Simulation summary

| compound | functional | remark | low-frequency dielectric constant |
|---|---|---|---|
| 57.1HfO2·25Ta2O5·17.9La2O3 glass | r2SCAN meta-GGA | a learned potential made the glass | 20.6 |
| 94.7SiO2·5.3B2O3 glass | r2SCAN meta-GGA | a learned potential made the glass | 3.63 |
| 47.1Al2O3·52.9HfO2 glass | r2SCAN meta-GGA | a learned potential made the glass | 12.3 |
| 65.9SiO2·22B2O3·12.2ZnO glass | r2SCAN meta-GGA | a learned potential made the glass | 4.43 |
| 41.8In2O3·31.2ZnO·27SiO2 glass | r2SCAN meta-GGA | a learned potential made the glass | 14.2 |
| 86.9Ta2O5·13.1SiO2 glass | r2SCAN meta-GGA | a learned potential made the glass | 16.5 |
| Ag5Ge50As12S33 glass | r2SCAN meta-GGA | a learned potential made the glass | 20.8 |
| amorphous Sn29In28Ga26Si17 oxide | r2SCAN meta-GGA | a learned potential made the glass | 12.5 |
| 47.1Al2O3·52.9ZrO2 glass | r2SCAN meta-GGA | a learned potential made the glass | 13.3 |
| 57.1HfO2·37ZrO2·5.8La2O3 glass | r2SCAN meta-GGA | a learned potential made the glass | 19.9 |
| 59.7ZrO2·29.8HfO2·10.5Al2O3 glass | r2SCAN meta-GGA | a learned potential made the glass | 19.5 |
| 88.3HfO2·11.7Ta2O5 glass | r2SCAN meta-GGA | a learned potential made the glass | 18.3 |
| Ga8In7As48Se37 glass | r2SCAN meta-GGA | a learned potential made the glass | 16.1 |
| As17Sb20Se63 glass | r2SCAN meta-GGA | a learned potential made the glass | 18.0 |
| 46.7SnO2·17.3In2O3·16Ga2O3·20SiO2 glass | r2SCAN meta-GGA | a learned potential made the glass | 12.2 |
| 37Y2O3·46.6HfO2·16.4TiO2 glass | r2SCAN meta-GGA | a learned potential made the glass | 19.5 |